DFT results

1. trinickel aluminide (Ni3Al) (Pm-3m), chemical (antisite) disorder, long-range order parameter S = 0.00 (S = 1 fully ordered, S = 0 fully random), ferromagnetic starting moments: r2SCAN on PBEsol geometries (remark: any ferromagnetism of this host is weak, and may not be real; this functional tends to overestimate metals' moments) density of states at the Fermi level 0.86 states/(eV atom), energy above the perfect crystal 0.136 eV/atom
2. NiAl (Pm-3m), free-standing 2.33 nm diameter [100] nanowire, 104 atoms per repeat, as Al52Ni52: RPBE on rescaled r2SCAN geometries density of states at the Fermi level 0.494 states/(eV atom)
3. copper (Cu) (Fm-3m), randomly distributed substitutional Co on Cu sites, defect-to-lattice-site ratio 2.9:100, initial spin moments aligned parallel: r2SCAN on PBEsol geometries (remark: a cell was relaxed with other moments than it ended with; this functional tends to overestimate metals' moments) density of states at the Fermi level 0.30 states/(eV atom)
4. tantalum heminitride (Ta2N) (P-3m1), isolated 1.17 nm thick (01-11) slab, 15-atomic-layer slab, Ta-terminated on both sides, unrelaxed spacing of 0.18 Å to the subsurface N layer: PBEsol on rescaled r2SCAN geometries density of states at the Fermi level 0.579 states/(eV atom)
5. molybdenum (Mo) (Im-3m), randomly distributed substitutional Mg on Mo sites, c = 3.0/100 per lattice site: r2SCAN on PBEsol geometries density of states at the Fermi level 0.51 states/(eV atom)
6. ruthenium monoaluminide (RuAl) (Pm-3m), randomly distributed substitutional Pd on Ru sites, concentration 24% on the ruthenium sublattice, 11.8 per 100 sites overall: PBEsol density of states at the Fermi level 0.52 states/(eV atom)
7. Ru2Al3 (I4/mmm), chemical (antisite) disorder, long-range order parameter S = 0.50 (S = 1 fully ordered, S = 0 fully random), ferromagnetic starting moments: PBEsol (remark: a cell changed shape, which a film might not allow; relaxed without spin) density of states at the Fermi level 0.50 states/(eV atom), energy above the perfect crystal 0.268 eV/atom
8. niobium monoarsenide (NbAs) (I41md), isolated 1.13 nm thick (112) slab, non-symmetric slab, 10 layers of atoms, niobium-terminated upper face decorated with ordered oxygen adatoms at an areal density of 3.2 nm⁻²: r2SCAN (remark: magnetic here, unlike the bulk, perhaps spuriously; functionals differ widely on its moments) density of states at the Fermi level (per atom of the conductor) 0.0966 states/(eV atom)
9. gold dialuminide (AuAl2) (Fm-3m), isolated 0.35 nm thick (111) slab, 3-atomic-layer slab, Al-terminated on both sides, unrelaxed spacing of 0.87 Å to the subsurface Au layer: RPBE on rescaled r2SCAN geometries density of states at the Fermi level 0.398 states/(eV atom)
10. ScAl (Pm-3m), isolated 1.85 nm thick (111) slab, atomic layers: 19, termination: Al on both faces: RPBE on rescaled r2SCAN geometries density of states at the Fermi level 0.506 states/(eV atom)
11. zirconium disilicide (ZrSi2) (Cmcm), isolated [001] wire in vacuum, 1.32 nm in diameter,, Zr10Si20 per period, 30 atoms in total: PBEsol + non-self-consistent spin-orbit coupling on rescaled r2SCAN geometries density of states at the Fermi level 0.412 states/(eV atom)
12. elemental tantalum (Ta) (Im-3m), randomly distributed substitutional Zn on Ta sites, c = 12.0/100 per lattice site: LDA on PBEsol geometries density of states at the Fermi level 1.0 states/(eV atom)